First-principles data

alpha-GaN, gallium-site manganese next to an interstitial beryllium atom, net charge +2, S = 2 spin state, roughly Cs-symmetric | HSE06 | net spin on all the Be atoms 0.01 electrons | net spin on all the Ga atoms 0.09 electrons | net spin on all the Mn atoms 3.89 electrons | net spin on all the N atoms 0.01 electrons